DFT results

crystal & symmetry & case & functional & remark & surface energy γ relative to the bulk crystal and gas-phase H2 [J/m2] \\
\hline
diamond cubic Si & - & (111)-oriented surface, film thickness: 15.8 Å, termination: H & GGA-PBE & - & 0.119 \\
C & Fd-3m & (111) surface, 4.1 Å film, hydrogen-capped & GGA-PBEsol & - & -0.938 \\
rhombohedral ordered Si0.5Ge0.5 & R-3m & (10-10)-oriented surface, film thickness: 5.7 Å, termination: H & GGA-PBEsol & - & 0.348 \\
3C-SiC & - & (110)-oriented surface, film thickness: 7.7 Å, termination: H & PBE+D3 & doubtful: it includes the strain energy of another functional's geometry & 0.072 \\
orthorhombic Si3GeSn2 & Imm2 & (100)-oriented surface, film thickness: 6.2 Å, termination: H & PET-MAD-S 1.6 (machine-learned potential) & - & 0.351 \\
monoclinic ordered Sn0.25Si0.25Ge0.5 & C2/m & (001)-oriented surface, film thickness: 14.2 Å, termination: H & GGA-PBE & - & 0.504 \\
SnGe & R-3m & (0001) surface, 7.2 Å film, hydrogen-capped & GGA-PBEsol & doubtful: it includes the strain energy of another functional's geometry & 0.424 \\
orthorhombic ordered Si0.5Sn0.5 & Pmma & (001)-oriented surface, film thickness: 6.1 Å, termination: H & SevenNet-l3i5+D3(BJ) (machine-learned potential) & - & 1.454 \\
tetragonal SnSi2Ge3 & I-4m2 & (100)-oriented surface, film thickness: 6.1 Å, termination: H & SevenNet-0 (machine-learned potential) & - & 0.127 \\
Sn2GeSi & P3m1 & (11-20) surface, 6.3 Å film, hydrogen-capped & GGA-PBEsol & - & 0.181 \\
orthorhombic SnSi2 & Imma & (110)-oriented surface, film thickness: 9.7 Å, termination: H & rev-vdW-DF2 & doubtful: it includes the strain energy of another functional's geometry & 0.208 \\
Ge5Si & Imm2 & (100) surface, 6.0 Å film, hydrogen-capped & GGA-PBE & doubtful: it includes the strain energy of another functional's geometry & 0.320 \\
Ge-I & - & (311)-oriented surface, film thickness: 8.7 Å, termination: H & r2SCAN meta-GGA & doubtful: it includes the strain energy of another functional's geometry & 0.523 \\
rhombohedral ordered Ge0.25Si0.75 & R3m & (11-20)-oriented surface, film thickness: 5.9 Å, termination: H & BLYP & doubtful: it includes the strain energy of another functional's geometry & -0.030 \\
trigonal SnSi5 & P3m1 & (11-20)-oriented surface, film thickness: 4.0 Å, termination: H & GGA-PBEsol & - & 0.144 \\
orthorhombic GeSi5 & Imm2 & (010)-oriented surface, film thickness: 11.6 Å, termination: H & r2SCAN meta-GGA & doubtful: it includes the strain energy of another functional's geometry & 0.150 \\
alpha-Sn & Fd-3m & (001)-oriented surface, film thickness: 10.0 Å, termination: H & GGA-PBEsol & doubtful: it includes the strain energy of another functional's geometry & 0.595 \\
Si5C & I-4m2 & (100) surface, 5.4 Å film, hydrogen-capped & DFT-LDA & doubtful: it includes the strain energy of another functional's geometry & -0.471 \\
Ge2Si & Pmn21 & (100) surface, 3.9 Å film, hydrogen-capped & rev-vdW-DF2 & doubtful: it includes the strain energy of another functional's geometry & 0.370 \\
orthorhombic SnGeSi & Imm2 & (100)-oriented surface, film thickness: 6.2 Å, termination: H & GGA-PBEsol & - & 0.244 \\